First-principles data

r2SCAN run on A15 V3Pt, at 4.5 GPa finished: electronic DOS in a window of about ±0.2 eV centered on the Fermi energy = 1.350 states/eV per atom